crystal & space group & method & elastic shear modulus [GPa] & E-modulus [GPa] & Poisson's ratio ν & D$_{calc}$ [g cm⁻³] & B [GPa] & universal anisotropy index A^U & measured \\
\hline
AgMgRuF6 & P-31c & r2SCAN meta-GGA & 16.8 & 45.9 & 0.36 & 4.57 & 51.6 & 0.69 & - \\
Cs2Hg3Se4 & Ibam & r²SCAN+rVV10 & 11.2 & 29.3 & 0.30 & 6.81 & 24.8 & 0.28 & density 6.83 g/cm³ (orthorhombic, X-ray density) \\
YMgGe & I4/mmm & r2SCAN meta-GGA & 55.6 & 132 & 0.19 & 4.63 & 70.8 & 0.33 & - \\
Cu$_3$Fe$_2$Se$_6$O$_{18}$ & P2$_1$/c, #14 & r²SCAN+U & 33.4 & 83.8 & 0.26 & 4.53 & 53.0 & 0.99 & - \\
Nb$_2$SiTe$_4$ & P2/m, #10 & r²SCAN+rVV10 & 25.2 & 62.5 & 0.24 & 6.64 & 30.0 & 8.7 & - \\
6H-perovskite Ir$_2$TiBa$_3$O$_9$ & - & r2SCAN meta-GGA & 66.2 & 173 & 0.31 & 8.16 & 151 & 0.10 & - \\
K$_2$N$_2$SO$_5$ & Pnma, #62 & r2SCAN meta-GGA & 17.1 & 43.3 & 0.27 & 2.58 & 31.4 & 0.60 & - \\
Mo$_2$SbS$_2$ & P2$_1$/m, #11 & r2SCAN meta-GGA & 53.5 & 133 & 0.24 & 6.53 & 83.3 & 0.41 & - \\
Ca5Sn2As6 & Pbam & r²SCAN+rVV10 & 20.7 & 54.6 & 0.32 & 4.46 & 50.2 & 4.1 & - \\
MoCrIr6 & P-6m2 & r2SCAN meta-GGA & 186 & 472 & 0.27 & 19.2 & 336 & 0.20 & - \\
simple cubic Bi & Pm-3m & r²SCAN+rVV10 & 36.0 & 87.4 & 0.21 & 10.2 & 51.0 & 2.5 & Bi (R-3m): shear modulus 12.2 GPa (polycrystal, 298 K), Young's modulus 31.7 GPa (298 K), Poisson's ratio 0.3336 (polycrystal, 298 K), density 9.78 g/cm³ (printed as specific gravity), bulk modulus 30.973 GPa (298 K, isothermal) \\
InNb$_4$Hf & Cmmm, #65 & r2SCAN meta-GGA & 56.2 & 148 & 0.32 & 9.43 & 137 & 0.13 & - \\